Computed values

We ran SG4 on Al2In4N3P3 (Cm, no. 8) and found that its DOS within ~0.4 eV of E_F is 0.106 states/eV per atom.
We ran MACE-MPA-0 (machine-learned potential) on a neutral silver vacancy defect (Vac_Ag) in Ag2PtY (I4/mmm, no. 139) (36-atom cell, from the pure elements) and found that its E_form is 0.74 eV.
We ran DFT-LDA on a neutral strontium vacancy defect (Vac_Sr) in PdSrSb (I4_1md, no. 109) (30-atom cell, from the pure elements) (remark: doubtful: it includes the strain energy of another functional's geometry) and found that its E_form is 4.62 eV.
When a zinc substitutional on nickel (Zn_Ni) (site 2 of 3) in SnGa3Ni4Sr2 (C222, no. 21) (1 in 12) is calculated with GGA-PBEsol, the DOS within ~0.4 eV of E_F is 0.593 states/eV per atom.
We ran AM05 on a hafnium substitutional on zirconium (Hf_Zr) (14-fold site) in Bi2TiZr6 (P-62m, no. 189) (16.7% Hf) and found that its DOS within ~0.4 eV of E_F is 0.795 states/eV per atom.
We ran r²SCAN+SOC on a neutral indium vacancy defect (Vac_In) (4-fold site) in AlIn2N2As (P3m1, no. 156) (24-atom cell) and found that its DOS within ~0.4 eV of E_F is 0.368 states/eV per atom.
We ran r²SCAN on GaFrP(100) surface (Immm, no. 71) (3.9 Å film) and found that its E_vac − E_VBM is 3.67 eV.
We ran r²SCAN+rVV10 on MnWTa2(001) surface (Pmma, no. 51) (8.8 Å film) and found that its work function is 5.00 eV.
We ran PET-OMat-S (machine-learned potential) on GaTa2Hf2Si (C2, no. 5) and found that its V/N is 17.8 Å^3/atom.
We ran GGA-PBEsol on a neutral platinum-on-gold antisite (Pt_Au) (next to 5 Ag, 7 Au and 1 Pt) in Ag6Au8Pt (R-3, no. 148) (30-atom cell, from the pure elements) and found that its E_form is 0.20 eV.
We ran r²SCAN on In3CuAg3(10-11) surface (P6_3/mmc, no. 194) (7.6 Å film) and found that its mean nearest-neighbor separation is 2.687 Å, its extent of the slab's atomic coordinates along the surface normal is 6.797 Å and its minimum interatomic distance is 2.628 Å.
When Ca2Ni4Al3Ga (C222) is calculated with DFT-LDA, the DOS within ~0.4 eV of E_F is 0.572 states/eV per atom.
We ran GGA-PBEsol on FeTaGe(010) surface (Pnma, no. 62) (3.8 Å film) and found that its mean nearest-neighbor separation is 2.451 Å, its extent of the slab's atomic coordinates along the surface normal is 2.586 Å and its minimum interatomic distance is 2.424 Å.
We ran r²SCAN+D3(BJ) on a scandium substitutional on molybdenum (Sc_Mo) (next to 5 Se and 1 Te) in Mo3NbSe7Te (P1, no. 1) (1 in 6) and found that its length of lattice vector a is 3.420 Å, its lattice parameter b is 5.947 Å, its unit-cell edge length c is 13.43 Å, its average of the 6 shortest interatomic distances from the doping site is 2.661 Å and its relative change in mean atomic volume is 2.820 %.
We ran r²SCAN on Li2GeF6 (lithium hexafluorogermanate) (P4_2/mnm, no. 136) and found that its formation enthalpy is -2.97 eV atom⁻¹.
When a palladium substitutional on silicon (Pd_Si) (site 6 of 8) in 24R-silicon carbide (12.5% Pd) is calculated with GGA-PBEsol (remark: doubtful), the net spin magnetic moment per cell is 0.270 μB and the highest spin magnetic moment among all atomic sites is 0.070 μB.